crystal & space group & case & method & remark & result & measured \\
\hline
Pt3TeSSe4 & Cm & neutral Te_Se (site 4 of 4), periodic cell with 27 atoms & r2SCAN+D3(BJ) & - & mean outward shift of the defect site's first shell of neighbours 0.008 Å; largest shift of a host atom 0.043 Å & - \\
GeSi$_2$ & No. 12 & - & DFT-PBE & - & shortest distance between two atoms other than H 2.357 Å & - \\
marcasite-type FeSe$_2$ & - & (100) facet, 11.7 Å thick film & DFT-PBE & doubtful & work function 4.46 eV & - \\
HfZr3O8 & P1 & - & MACE-MPA-0 (machine-learned potential) & - & transverse speed of sound in a polycrystal 3.499 km/s; elastic Debye temperature 506.8 K & - \\
RbAuO & No. 139 & (110) facet, 7.0 Å thick film & DFT (LDA) & doubtful: it includes the strain energy of another functional's geometry & surface energy 0.35 J/m² & - \\
BCT-ZnO & - & (100) facet, 5.5 Å thick film & HSE06@PBE & - & theoretical smallest direct gap 3.230 eV & bulk ZnO (P63mc): band gap 3.4 eV (0 K) \\
AuIn2 & - & (110) film, about 9 Å thick & DFT-PBEsol & - & density of states within about 0.2 eV of the Fermi level 0.392 states/eV per atom & - \\
Pd$_2$Au$_3$ & No. 12 & (100) facet, 8.1 Å thick film & rev-vdW-DF2 & - & theoretical band gap 0.00 eV & - \\
Al4PAs3 & Pm & - & HSEsol & - & theoretical band gap 2.33 eV & - \\
SnPtSe$_4$ & No. 164 & neutral Sn$_{\mathrm{Se}}$ center (next to 3 Pt), vs. pure elements, 24 atoms/cell & DFT (r2SCAN) & doubtful: it includes the strain energy of another functional's geometry & formation energy 0.83 eV & - \\
alpha-Bi2O3 & P21/c & (100) surface, 10.8 Å film & DFT (r2SCAN) & - & electron affinity 1.83 eV & - \\
Si$_6$Ge$_5$C & No. 1 & - & DFT-PBEsol & - & energy of mixing from SiGe and SiC in the Imm2 structure 76.64 meV/atom & - \\
Ta2O5 & Cmmm & (010) surface, 13.0 Å film & HSE06@PBE & - & theoretical band gap 2.85 eV & bulk Ta2O5 (phase not stated): band gap 3.9 eV \\
WMoGeSi$_3$ & No. 38 & neutral Vac$_{\mathrm{Ge}}$ center, vs. pure elements, 36 atoms/cell & DFT (r2SCAN) & - & formation energy 2.08 eV & - \\
Li$_2$SbNbO$_6$ & No. 148 & - & DFT-PBEsol & - & lattice constant a 5.151 Å; lattice constant c 13.75 Å; density 5.115 g/cm³; mean distance to the nearest neighbour 1.969 Å; shortest distance between two atoms 1.965 Å & - \\
hexagonal WO$_3$ & No. 191 & - & DFT-PBE & doubtful: it includes the strain energy of another functional's geometry & formation energy -2.19 eV per atom & WO3 (α): formation enthalpy -848 kJ/mol (298 K) \\
zinc-blende SnGe & - & (110) facet, H-terminated 6.5 Å slab & DFT (r2SCAN) & - & ionization potential 4.75 eV & - \\
Sr$_2$ZrTiO$_6$ & No. 87 & (100) facet, 8.4 Å thick film & rigid-ion Morse (force field) & - & surface energy 1.72 J/m² & - \\
SrLaBi & No. 139 & (100) facet, 9.8 Å thick film & DFT (r2SCAN) & doubtful: it includes the strain energy of another functional's geometry & surface energy 0.65 J/m² & - \\
Cd$_2$ZnTe$_3$ & No. 119 & (100) facet, 4.6 Å thick film & DFT-PBE & - & surface energy 0.17 J/m² & - \\
1T-SnSSe & - & ultrathin sheet, 4-layer & r2SCAN+rVV10 & doubtful & ionization potential 6.71 eV & - \\
TaNb$_3$Ru$_4$ & No. 65 & - & DFT-PBE & without LO-TO splitting & highest zone-center phonon frequency 246 cm⁻¹ & - \\
YCI & No. 12 & ultrathin sheet, 2-layer & r2SCAN+rVV10 & - & density of states within about 0.2 eV of the Fermi level 0.295 states/eV per atom & - \\
Sb$_2$STe$_2$ & No. 160 & ultrathin sheet, 2-layer & PBE+D3(BJ) & doubtful & electron affinity 5.33 eV & - \\
β-Si$_3$N$_4$ & - & O$_{\mathrm{N}}$ center (site 2 of 2), doped with 4.17% oxygen & revPBE & doubtful: the moment doesn't fit the electron count, so bands are partly filled on this k-mesh & net spin moment of the cell 0.745 μB; largest spin moment on one atom 0.049 μB & - \\
fcc Ag & - & (111) facet, 9.6 Å thick film & DFT-PBEsol & - & density of states within about 0.2 eV of the Fermi level 0.310 states/eV per atom & - \\
10H-PbI$_2$ & - & ultrathin sheet, 1-layer & rev-vdW-DF2 & - & ionization potential 6.51 eV & - \\
In$_3$GaN$_4$ & No. 6 & - & PET-MAD-S 1.6 (machine-learned potential) & - & bulk modulus 149 GPa & - \\
Pd$_6$ZnPb & No. 123 & Ag$_{\mathrm{Pb}}$ center, on 1 of 4 sublattice sites & SevenNet-l3i5 (machine-learned potential) & - & substitution energy 0.86 eV & - \\
Ta$_2$Hf$_2$CN$_3$ & No. 187 & Mo$_{\mathrm{Hf}}$ center, on 1 of 8 sublattice sites & DFT (LDA) & - & density of states within about 0.4 eV of the Fermi level 0.306 states/eV per atom & - \\
C49 TiSi2 & Cmcm & (001) surface, 5.4 Å film & DFT (LDA) & - & work function 4.63 eV & TiSi2 (Fddd): work function 4 eV \\
Bi$_2$Te$_3$ & No. 166 & ultrathin sheet, 2-layer & DFT (LDA) & - & cleavage energy 0.30 J/m² & - \\